First-principles data

CmAt3 (R-3) by r2SCAN+rVV10 -> nearest neighbours (Cm–At) 3.17 Å
Sc2Pt2Zn (Immm) by r2SCAN -> nearest neighbours (Pt–Zn) 2.57 Å, nearest neighbours (Sc–Pt) 2.73 Å
Fr2PuO3 (Cmc21) by r2SCAN+U -> nearest neighbours (Pu–O) 2.04 Å, nearest neighbours (Fr–O) 3.07 Å
CrRh12Pt3 (P4/mmm) by r2SCAN -> nearest neighbours (Cr–Rh) 2.66 Å, nearest neighbours (Rh–Rh) 2.66 Å, nearest neighbours (Rh–Pt) 2.70 Å